Computed values

r2SCAN+rVV10 gives Sn2Sb2Te4S (space group P-3m1) a shear modulus of 23 GPa and a Young's modulus of 57 GPa.
r2SCAN gives Bi5SnPt3 (space group P31m) a shear modulus of 20 GPa and a Young's modulus of 53 GPa.
r2SCAN gives NaK2BP2 (space group C2/m) a shear modulus of 10 GPa and a Young's modulus of 25 GPa.
r2SCAN gives Ti5Te8 (space group C2/m) a shear modulus of 33 GPa and a Young's modulus of 80 GPa.
r2SCAN+rVV10 predicts that Si2Te (space group I-42m) has a shear modulus of 20 GPa and a Young's modulus of 52 GPa.
r2SCAN+U gives Rb2Fe2TiMo6O24 (space group P-1) a shear modulus of 17 GPa and a Young's modulus of 42 GPa.
r2SCAN+rVV10 gives Sc4ZrO (space group C2/c) a shear modulus of 48 GPa and a Young's modulus of 122 GPa.
r2SCAN predicts that NiZr5Sb3 (space group P6_3/mcm) has a shear modulus of 69 GPa and a Young's modulus of 174 GPa.